Calculated properties

formula & space group & case & theory & remark & result \\
\hline
orthorhombic Mn2 O8 S1 Se1 & No. 38 & +2% biaxial strain in (001), no Poisson relaxation & PBE & - & reciprocal of the direction-averaged inverse hole effective mass 1.165 m0; highest spin moment of any atom 4.513 Bohr magnetons; ΔE vs. the undeformed cell 3.429 meV per atom; mean in-plane normal stress in the tension-positive convention 2.400 GPa \\
tetragonal Hf1 Mg1 N2 & No. 122 & - & PBEsol & - & total (electronic + ionic) dielectric constant 9.9 \\
monoclinic Mg1 Se1 Te2 Zn2 & No. 8 & - & PBEsol & without LO-TO splitting & highest Γ-point phonon frequency 299 1/cm \\
CoNiSi & F-43m & - & PBE & - & net spin moment 0.45 μ_B/atom \\
orthorhombic Cu1 O1 Tl1 & No. 67 & - & PBE & - & V/N 20.9 Å3/atom \\
monoclinic Al1 Ga1 O3 & No. 8 & biaxially strained by +1.5% in the (001) plane & PBEsol & - & longest center-to-vertex distance in the Al coordination polyhedron 2.026 Å; out-of-plane strain ε⊥ for the (001) orientation -0.837 % \\
fluorite-type CoSi2 & Fm-3m & +1% biaxial strain in the (001) plane & r2SCAN & - & N(E) within ~0.2 eV of EF 0.315 states/eV per atom; ⟨vF⟩ 8.050 10⁵ m/s \\
Bi2S3 & - & sheet & PBE & - & nearest-neighbor distance averaged over all atoms 2.797 Å; height difference Δz between the highest and lowest atoms 6.637 Å; lattice parameter a 4.052 Å; average distance from the S site to its first coordination shell 2.874 Å \\